Computed values

Ga₄PbTe₇ [P-3m1] was studied in PBE+D3, where its average DOS within approximately ±0.4 eV of the Fermi level equals 0.415 states/eV per atom.
VW2MoS8 [P3m1] (at 1.5 GPa) was studied in PBE+D3(BJ), where its average DOS within approximately ±0.4 eV of the Fermi level equals 0.163 states/eV per atom, its spin polarization P close to the Fermi level equals -21.09 % and its largest local magnetic moment (spin contribution) equals 0.665 μ_B.
FePdLaGe₂ [F222] ((001) in-plane biaxial strain of -0.8%) was studied in PBEsol, where its average DOS within approximately ±0.4 eV of the Fermi level equals 0.757 states/eV per atom, its largest local magnetic moment (spin contribution) equals 2.088 μ_B, its elastic strain energy equals 1.250 meV per atom and its average in-plane stress (tensile positive) equals -1.204 GPa.
ReMo₃S₈ [P-6m2] (at p = 6 GPa) was studied in GFN1-xTB (tight binding) (remark: doubtful: it relaxed to a cell whose proportions differ from the given one's by over 8%), where its average DOS within approximately ±0.4 eV of the Fermi level equals 0.224 states/eV per atom.